DFT results

1. monoclinic Sc2InN3 (C2/m): PET-OMat-S (machine-learned potential) formation energy -1.2 eV per atom
2. tetragonal Hf2Au(110) surface (I4/mmm), 9.1 Å film: DFT (PBE) work function 3.9 eV
3. trigonal ordered In0.5Ga0.5As0.5Sb0.5(11-20) surface (P3m1), 8.6 Å film: PET-OMat-S (machine-learned potential) surface energy 0.2 J/m²
4. rhombohedral GeTe(11-20) surface, 6.2 Å film: DFT (PBE) electron affinity 4.2 eV; vs measured: GeTe (R3m): electron affinity = 4.2 eV (2e+20 carriers per cm³, from Al-Al2O3-GeTe junction, tunnelling)
5. Nb2AsP (Imm2), (010) surface, 5.1 Å film: DFT (PBE) work function 4.2 eV
6. cubic SnTe2 (Pa-3), Br_Te center, 1 in 16: DFT (PBEsol) density of states within about 0.4 eV of the Fermi level 0.292 states/eV per atom
7. orthorhombic ordered AlAs0.75Sb0.25 (Pmm2), neutral Sb_i center, 32-atom cell: r2SCAN meta-GGA net spin moment of the cell 1 μB, largest spin moment on one atom 0.223 μB
8. rhombohedral Co3PdGeSi3 (R3): RPBE (remark: doubtful: the average over energy may be far from the value at the Fermi level itself, and can even change the other way) density of states within about 0.4 eV of the Fermi level 0.371 states/eV per atom
9. CsAuBr3 perovskite (I4/mmm), (100) surface, 7.9 Å film: revTPSS ionization energy 6.5 eV
10. BP, (10-10)-oriented film, about 8 Å thick, with Al for the outermost B: DFT (PBEsol) computed band gap 0.0 eV
11. alpha-SnO (P4/nmm), sheet, 3 layers: rev-vdW-DF2 electron affinity 3.8 eV; vs measured: SnO (P4/nmm): electron affinity = 3.8 eV (printed film about 4 nm thick, UPS)
12. orthorhombic Sr3As4 (Fdd2): WC (remark: doubtful: it includes the strain energy of another functional's geometry) formation energy -1.0 eV per atom